Calculated properties

compound & space group & method & mean atomic volume [Å³ per atom] \\
\hline
Ta$_{2}$VFe$_{3}$ & P6$_{3}$/mmc & r2SCAN & 13.7 \\
Ba$_{3}$Nb$_{2}$S$_{9}$ & P2$_{1}$/c & r2SCAN+rVV10 & 25.3 \\
PbSn$_{3}$S$_{6}$ & P2$_{1}$/m & r2SCAN+rVV10 & 24.2 \\
RbTl$_{2}$Cu$_{2}$F$_{7}$ & I4/mmm & r2SCAN & 15.4 \\
Cs$_{2}$AmO$_{2}$F$_{4}$ & C2/m & r2SCAN & 20.1 \\
Zr$_{6}$Rh$_{2}$N & P2$_{1}$/c & r2SCAN & 19.2 \\
Zr$_{2}$Pt$_{2}$Zn & P4/mbm & r2SCAN & 18.7 \\
In$_{5}$Bi$_{3}$ & I4/mcm & r2SCAN+rVV10 & 28.2 \\